{"formula": "GaGeO₃", "sg": "P-31m", "xc": "r2SCAN meta-GGA", "volumetric mass density [g/cm3]": 5.08, "ΔE vs. competing phases [meV per atom]": 44, "cohesion energy [eV atom⁻¹]": 4.87}
{"formula": "ZrSeS", "sg": "P2₁/m", "xc": "r2SCAN meta-GGA", "r2SCAN high-frequency relative permittivity": 9.25}
{"formula": "GeSeS", "sg": "P2₁/c", "xc": "an optimally tuned hybrid (PBE-based, with a spin-orbit correction)", "calculated lowest direct band gap minus fundamental band gap from the optimally tuned hybrid [eV]": 0.36}
{"formula": "AgGa2AsSe2", "sg": "I-4m2", "case": "(001) surface", "xc": "r²SCAN+rVV10", "remark": "may be polar", "surface energy [J m-2]": 1.13}